Relaxed structures from a DFT study of Au on B's site at the As core of the 90° Shockley partial in BAs (F-43m)

They can include metastable forms and reference structures, such as a clean host or a free molecule. Learned potentials proposed many of the starting structures, and made any amorphous part.

The defect in the dipole's cell (As288AuB287, charge -1, net moment 1 μB), relaxed in r2SCAN:
576
Lattice="16.5858 -16.6472 0.0114 18.557 16.6472 -0.0169 0 0 13.5337" pbc="T T T"
As 17.35 -14.208 0.017
B 19.256 -13.496 0.021
As 13.29 -11.44 0.02
As 19.159 -11.425 0.015
B 15.242 -10.737 0.017
B 21.075 -10.704 0.01
As 15.208 -8.652 0.014
As 21.042 -8.651 0.008
B 17.165 -7.965 0.011
As 17.179 -5.889 0.012
As 22.985 -5.919 0.004
B 24.931 -5.261 0.02
B 7.255 -5.162 0.008
B 13.266 -5.167 0.007
B 19.14 -5.205 0.008
As 24.96 -3.211 0.032
As 30.647 -3.226 -0.003
As 7.19 -3.073 0.001
As 13.341 -3.084 0.008
As 19.216 -3.132 0.007
B 21.183 -2.456 -0.001
B 3.22 -2.43 0.022
B 15.354 -2.413 0.009
As 15.568 -0.339 0.022
B 1 0.35 0.029
B 17.55 0.35 0.003
As 17.78 2.422 0.008
As 6.498 2.489 0.005
As 12.062 2.555 0.023
B 25.715 2.996 0.026
B 19.765 3.115 0.004
B 13.997 3.179 0.009
As 25.845 5.13 0.027
As 14.074 5.228 0.009
As 19.882 5.191 0.006
B 16.017 5.902 0.006
B 21.865 5.873 0.009
B 27.833 5.918 0.002
As 10.252 7.978 -0.006
As 16.052 7.962 0.006
As 21.904 7.96 0.006
B 12.191 8.639 0.015
B 17.994 8.655 0.002
B 23.873 8.656 0.01
As 12.183 10.677 0.033
As 17.98 10.724 0
As 23.859 10.753 0.002
B 14.106 11.373 -0.003
B 19.917 11.428 0
As 19.844 13.504 -0.001
B 15.962 14.153 -0.011
B 26.904 -2.576 0.113
As 2.998 -0.34 0.063
B 6.746 0.396 0.076
B 11.603 0.572 0.296
As 27.212 -0.58 0.432
B 9.951 0.567 0.992
As 29.51 -0.524 1.543
As 9.329 2.542 1.525
B 10.281 -5.118 1.649
As 10.304 -3.002 1.589
Au 28.689 2.899 1.639
B 7.366 5.969 1.642
As 14.443 -14.227 1.704
B 16.358 -13.507 1.711
As 16.242 -11.432 1.707
As 22.045 -11.396 1.692
B 12.267 -10.714 1.708
B 18.177 -10.734 1.706
As 18.138 -8.663 1.702
As 12.265 -8.629 1.699
As 23.933 -8.649 1.678
B 20.077 -7.968 1.7
B 25.876 -8.002 1.695
B 8.287 -7.945 1.71
B 14.228 -7.938 1.706
As 25.875 -5.974 1.706
As 14.241 -5.856 1.706
As 20.088 -5.907 1.7
As 8.287 -5.827 1.697
B 16.218 -5.184 1.705
B 22.032 -5.232 1.696
As 22.088 -3.175 1.697
As 4.247 -3.103 1.717
As 16.295 -3.108 1.708
B 29.706 -2.563 1.696
B 24.025 -2.524 1.712
B 6.201 -2.361 1.729
B 12.386 -2.35 1.682
B 18.28 -2.426 1.7
As 24.168 -0.464 1.68
As 18.471 -0.354 1.692
B 20.468 0.338 1.669
B 33.249 0.33 1.68
B 14.691 0.366 1.726
As 14.893 2.441 1.703
As 20.72 2.409 1.692
As 3.652 2.454 1.706
B 16.853 3.125 1.702
B 22.746 3.072 1.695
B 5.526 3.196 1.687
B 11.178 3.308 1.684
As 16.96 5.196 1.698
As 22.848 5.165 1.698
As 11.204 5.311 1.693
As 28.831 5.335 1.706
B 24.85 5.837 1.718
B 13.141 5.936 1.698
B 18.922 5.888 1.698
As 13.159 7.972 1.705
As 18.965 7.964 1.696
As 24.875 7.958 1.703
B 15.09 8.655 1.698
B 20.923 8.66 1.696
As 15.075 10.709 1.697
As 20.912 10.743 1.695
B 17 11.407 1.693
B 22.865 11.457 1.696
As 16.932 13.469 1.686
B 18.839 14.193 1.689
As 18.632 16.284 1.695
B 27.806 -5.315 1.756
As 27.804 -3.286 1.799
As 12.727 -0.281 1.767
B 3.972 0.376 1.767
As 26.415 2.21 1.795
As 6.037 -0.264 1.866
B 26.067 0.214 1.927
As 9.846 -0.235 3.027
B 8.353 3.28 3.247
B 9.405 -2.294 3.29
As 8.333 5.301 3.312
As 17.354 -14.207 3.405
B 19.258 -13.492 3.406
As 13.287 -11.443 3.39
As 19.158 -11.426 3.397
B 15.241 -10.741 3.397
B 21.076 -10.721 3.391
As 15.208 -8.656 3.394
As 21.039 -8.666 3.39
As 9.263 -8.634 3.424
B 17.165 -7.969 3.395
B 22.97 -7.983 3.377
B 11.252 -7.936 3.389
As 17.18 -5.893 3.394
As 22.969 -5.946 3.386
As 11.259 -5.823 3.371
B 24.911 -5.321 3.391
B 13.255 -5.151 3.399
B 19.139 -5.206 3.392
B 7.307 -5.101 3.4
As 24.918 -3.305 3.396
As 30.646 -3.209 3.405
As 13.309 -3.058 3.408
As 19.214 -3.135 3.391
As 7.297 -2.967 3.393
B 21.174 -2.454 3.387
B 3.202 -2.434 3.401
B 15.338 -2.405 3.405
As 21.328 -0.378 3.377
As 32.318 -0.412 3.352
As 2.98 -0.342 3.414
As 15.548 -0.333 3.441
B 23.272 0.292 3.352
B 30.319 0.271 3.358
B 1.007 0.352 3.391
B 11.788 0.398 3.442
B 17.556 0.351 3.41
As 17.785 2.424 3.394
As 23.635 2.363 3.449
As 12.024 2.483 3.372
As 6.475 2.559 3.393
B 13.972 3.143 3.392
B 19.772 3.113 3.39
B 32 3.117 3.399
As 25.837 5.127 3.427
As 14.061 5.209 3.389
As 19.887 5.192 3.388
B 16.009 5.89 3.389
B 21.871 5.877 3.389
B 27.831 5.921 3.405
B 10.251 5.971 3.376
As 10.252 7.995 3.388
As 16.047 7.953 3.388
As 21.912 7.97 3.387
B 12.195 8.639 3.401
B 17.99 8.65 3.388
B 23.888 8.675 3.391
As 12.19 10.671 3.421
As 17.976 10.719 3.386
As 23.887 10.787 3.385
B 14.104 11.384 3.395
B 19.911 11.423 3.385
As 19.835 13.498 3.381
B 15.956 14.161 3.378
B 26.818 -2.599 3.508
As 30.138 2.306 3.502
B 25.683 2.994 3.499
B 6.928 0.564 3.693
As 26.49 -0.602 3.805
B 8.572 0.56 4.402
As 24.214 -0.572 4.931
As 9.191 2.524 4.925
As 10.291 -3 5.042
B 7.374 5.956 5.03
As 14.453 -14.217 5.102
B 16.369 -13.506 5.106
As 16.243 -11.432 5.091
As 22.042 -11.388 5.09
B 12.287 -10.749 5.085
B 18.178 -10.734 5.09
As 12.254 -8.651 5.077
As 18.137 -8.664 5.087
As 23.937 -8.653 5.065
B 14.223 -7.959 5.085
B 20.076 -7.972 5.083
B 25.873 -7.988 5.088
B 8.279 -7.93 5.105
As 25.872 -5.959 5.097
As 14.237 -5.872 5.084
As 20.085 -5.913 5.083
As 8.283 -5.824 5.096
B 27.807 -5.309 5.124
B 16.218 -5.194 5.085
B 22.028 -5.245 5.078
B 10.274 -5.117 5.069
As 22.075 -3.197 5.079
As 4.227 -3.122 5.085
As 16.3 -3.118 5.087
B 24.014 -2.585 5.075
B 29.66 -2.52 5.089
B 6.16 -2.365 5.083
B 18.285 -2.428 5.085
B 12.337 -2.344 5.121
As 18.481 -0.355 5.095
As 29.485 -0.433 5.058
B 20.455 0.342 5.078
B 33.248 0.341 5.05
B 3.852 0.372 5.12
B 14.573 0.373 5.146
As 26.98 2.345 5.138
As 14.878 2.44 5.092
As 20.695 2.415 5.098
As 3.649 2.461 5.088
B 16.849 3.12 5.085
B 22.692 3.094 5.106
B 28.972 3.082 5.085
B 5.53 3.215 5.09
B 11.128 3.179 5.058
As 11.176 5.238 5.063
As 16.958 5.195 5.082
As 22.836 5.179 5.089
As 28.882 5.18 5.065
B 13.119 5.902 5.081
B 18.922 5.884 5.081
B 24.842 5.856 5.096
As 13.147 7.951 5.088
As 18.964 7.96 5.08
As 24.87 7.969 5.089
B 15.085 8.637 5.079
B 20.922 8.654 5.08
As 15.076 10.691 5.077
As 20.907 10.736 5.076
B 16.997 11.409 5.078
B 22.858 11.444 5.076
As 16.932 13.478 5.073
B 18.844 14.195 5.074
As 18.648 16.288 5.065
As 27.794 -3.28 5.159
As 5.802 -0.284 5.172
As 12.494 -0.256 5.242
B 27.528 0.305 5.306
As 8.678 -0.263 6.405
B 9.136 -2.324 6.665
As 21.421 -0.381 6.731
As 32.363 -0.379 6.745
B 23.473 0.302 6.702
B 30.416 0.3 6.714
As 23.741 2.371 6.745
B 8.352 3.26 6.659
As 8.325 5.285 6.716
As 17.357 -14.205 6.795
B 19.262 -13.494 6.793
As 13.292 -11.443 6.78
As 19.162 -11.423 6.783
B 15.245 -10.74 6.784
B 21.077 -10.702 6.777
As 9.281 -8.674 6.782
As 15.206 -8.657 6.78
As 21.044 -8.649 6.775
B 11.257 -7.962 6.768
B 17.164 -7.967 6.779
B 22.98 -7.964 6.76
As 11.271 -5.854 6.751
As 17.179 -5.891 6.779
As 22.988 -5.917 6.771
B 24.933 -5.261 6.787
B 7.254 -5.156 6.783
B 13.263 -5.174 6.775
B 19.142 -5.204 6.776
As 24.963 -3.21 6.797
As 30.644 -3.231 6.762
As 7.189 -3.07 6.773
As 13.339 -3.087 6.776
As 19.22 -3.13 6.777
B 21.191 -2.452 6.769
B 3.219 -2.429 6.791
B 15.351 -2.415 6.777
As 2.999 -0.339 6.833
As 15.566 -0.341 6.791
B 17.548 0.349 6.774
B 1.002 0.353 6.801
B 6.747 0.397 6.843
As 17.775 2.422 6.782
As 30.002 2.374 6.785
As 6.501 2.49 6.771
As 12.06 2.555 6.79
B 25.828 3.011 6.793
B 19.757 3.115 6.782
B 31.952 3.125 6.77
B 13.995 3.179 6.776
As 25.85 5.131 6.778
As 14.073 5.228 6.776
As 19.882 5.191 6.777
B 27.845 5.843 6.764
B 10.251 5.949 6.752
B 16.016 5.903 6.773
B 21.866 5.875 6.779
As 10.252 7.978 6.76
As 16.052 7.962 6.773
As 21.903 7.961 6.776
B 12.191 8.638 6.782
B 17.993 8.656 6.771
B 23.873 8.655 6.779
As 12.183 10.676 6.799
As 17.979 10.726 6.769
As 23.86 10.753 6.772
B 14.106 11.369 6.763
B 19.916 11.43 6.769
As 19.843 13.506 6.768
B 15.944 14.175 6.757
B 26.906 -2.583 6.875
B 11.602 0.572 7.063
As 27.215 -0.586 7.171
B 9.951 0.568 7.758
As 29.495 -0.558 8.31
As 9.329 2.543 8.292
As 23.935 -8.648 8.445
B 10.281 -5.122 8.416
As 10.303 -3.004 8.356
B 12.384 -2.352 8.449
B 20.474 0.339 8.435
B 33.238 0.343 8.448
B 7.368 5.97 8.409
As 14.421 -14.217 8.473
B 16.35 -13.502 8.477
As 16.245 -11.429 8.474
As 22.047 -11.395 8.459
B 12.262 -10.786 8.473
B 18.18 -10.731 8.472
As 12.237 -8.672 8.466
As 18.141 -8.66 8.469
B 8.293 -7.963 8.478
B 14.213 -7.97 8.473
B 20.082 -7.962 8.467
B 25.877 -8.002 8.463
As 25.874 -5.975 8.473
As 14.229 -5.875 8.473
As 20.096 -5.899 8.467
As 8.29 -5.834 8.464
B 27.805 -5.319 8.522
B 16.212 -5.195 8.472
B 22.045 -5.219 8.464
As 22.11 -3.153 8.465
As 4.247 -3.102 8.484
As 16.291 -3.115 8.475
B 29.703 -2.585 8.462
B 24.062 -2.493 8.481
B 6.2 -2.357 8.496
B 18.28 -2.429 8.467
As 18.473 -0.356 8.459
As 24.235 -0.409 8.45
As 12.725 -0.282 8.534
B 3.976 0.377 8.534
B 14.688 0.366 8.492
As 26.737 2.315 8.544
As 14.888 2.441 8.47
As 20.732 2.408 8.458
As 3.663 2.456 8.472
B 28.875 2.982 8.465
B 16.846 3.126 8.469
B 22.774 3.071 8.461
B 5.533 3.197 8.453
B 11.178 3.308 8.451
As 28.829 5.12 8.462
As 16.958 5.197 8.465
As 22.857 5.164 8.465
As 11.204 5.311 8.46
B 24.863 5.829 8.485
B 13.14 5.936 8.465
B 18.92 5.89 8.465
As 13.159 7.972 8.472
As 18.963 7.964 8.463
As 24.878 7.952 8.47
B 15.09 8.654 8.464
B 20.922 8.661 8.463
As 15.075 10.706 8.463
As 20.911 10.744 8.461
B 16.995 11.415 8.459
B 22.864 11.457 8.463
As 16.922 13.483 8.452
B 18.833 14.197 8.456
As 18.625 16.289 8.462
As 27.798 -3.291 8.567
As 6.039 -0.261 8.633
B 26.194 0.283 8.706
As 9.845 -0.235 9.793
B 8.355 3.28 10.015
B 22.972 -7.981 10.143
As 11.257 -5.833 10.136
B 9.404 -2.294 10.056
As 21.343 -0.373 10.138
As 32.287 -0.387 10.11
B 23.297 0.302 10.112
B 30.239 0.304 10.081
As 29.971 2.381 10.129
As 12.023 2.483 10.139
B 19.768 3.113 10.147
B 31.943 3.112 10.144
As 8.334 5.301 10.08
B 10.252 5.971 10.143
As 17.975 10.72 10.149
As 23.887 10.786 10.149
B 19.91 11.424 10.15
As 19.834 13.499 10.145
B 15.942 14.175 10.143
As 17.365 -14.204 10.159
B 19.266 -13.49 10.165
As 13.288 -11.452 10.165
As 19.161 -11.424 10.163
B 15.243 -10.745 10.164
B 21.078 -10.719 10.157
As 9.279 -8.679 10.169
As 15.206 -8.662 10.162
As 21.042 -8.664 10.156
B 11.252 -7.953 10.154
B 17.164 -7.97 10.161
As 17.18 -5.894 10.16
As 22.973 -5.942 10.153
B 24.914 -5.317 10.158
B 13.252 -5.159 10.165
B 19.141 -5.204 10.158
B 7.306 -5.097 10.16
As 24.927 -3.298 10.165
As 30.643 -3.217 10.172
As 13.307 -3.063 10.173
As 19.219 -3.133 10.156
As 7.296 -2.966 10.156
B 3.202 -2.434 10.166
B 15.336 -2.408 10.17
B 21.182 -2.448 10.152
As 2.982 -0.342 10.178
As 15.546 -0.335 10.206
B 1.01 0.354 10.152
B 11.787 0.398 10.208
B 17.553 0.351 10.174
As 17.782 2.423 10.155
As 23.705 2.361 10.184
As 6.478 2.56 10.161
B 13.969 3.143 10.159
As 25.846 5.124 10.208
As 14.06 5.209 10.156
As 19.887 5.192 10.152
B 27.846 5.833 10.174
B 16.008 5.89 10.156
B 21.874 5.877 10.153
As 10.252 7.994 10.155
As 16.046 7.953 10.155
As 21.912 7.969 10.151
B 12.195 8.638 10.168
B 17.989 8.651 10.153
B 23.889 8.672 10.156
As 12.189 10.67 10.189
B 14.104 11.378 10.161
B 26.824 -2.593 10.278
B 25.822 3.003 10.258
B 6.929 0.565 10.46
As 26.515 -0.588 10.587
B 8.572 0.559 11.169
As 24.216 -0.566 11.699
As 9.191 2.524 11.693
As 14.465 -14.218 11.833
B 16.377 -13.506 11.84
As 12.254 -8.652 11.848
As 23.937 -8.653 11.832
B 20.077 -7.972 11.848
B 8.28 -7.934 11.847
As 14.238 -5.872 11.85
As 20.086 -5.912 11.849
As 8.284 -5.826 11.844
B 22.03 -5.243 11.844
B 10.274 -5.118 11.831
As 22.077 -3.194 11.845
As 4.227 -3.122 11.85
As 10.291 -3.001 11.806
B 24.018 -2.58 11.842
B 29.658 -2.525 11.848
B 6.16 -2.365 11.847
B 18.285 -2.428 11.848
As 29.482 -0.442 11.811
B 20.455 0.343 11.834
B 33.249 0.338 11.808
As 20.7 2.415 11.839
B 16.849 3.12 11.848
B 22.7 3.092 11.835
B 11.128 3.179 11.826
As 11.175 5.237 11.83
As 16.958 5.195 11.847
As 22.839 5.177 11.85
B 13.119 5.902 11.848
B 18.922 5.884 11.845
B 7.373 5.956 11.797
As 18.964 7.959 11.844
B 15.085 8.637 11.846
B 20.922 8.653 11.844
As 15.075 10.691 11.845
As 20.907 10.736 11.84
B 16.997 11.407 11.838
B 22.858 11.443 11.841
As 16.934 13.475 11.832
B 18.845 14.194 11.836
As 18.649 16.286 11.82
As 16.244 -11.432 11.856
As 22.042 -11.388 11.857
B 12.288 -10.749 11.858
B 18.178 -10.733 11.855
As 18.138 -8.664 11.853
B 14.223 -7.959 11.852
B 25.873 -7.988 11.855
As 25.872 -5.959 11.864
B 27.806 -5.309 11.892
B 16.218 -5.194 11.851
As 27.792 -3.28 11.931
As 16.3 -3.118 11.852
B 12.336 -2.344 11.886
As 18.481 -0.354 11.855
As 5.803 -0.284 11.938
B 3.852 0.371 11.885
B 14.572 0.372 11.911
As 14.878 2.44 11.857
As 3.649 2.461 11.852
B 28.985 3.076 11.863
B 5.53 3.215 11.856
As 28.887 5.174 11.871
B 24.844 5.854 11.876
As 13.147 7.951 11.856
As 24.87 7.967 11.853
As 12.494 -0.257 12.007
As 26.988 2.346 11.964
B 27.534 0.305 12.108
As 8.677 -0.264 13.172
B 9.136 -2.325 13.431
B 30.479 0.244 13.429
As 30.2 2.277 13.402
B 8.35 3.259 13.427
B 13.472 -13.524 13.517
As 9.266 -8.635 13.529
B 22.978 -7.965 13.526
B 11.258 -7.948 13.534
As 11.272 -5.846 13.515
As 21.405 -0.385 13.492
As 32.395 -0.418 13.504
B 23.445 0.295 13.466
As 23.682 2.37 13.487
As 8.324 5.285 13.483
B 10.25 5.948 13.519
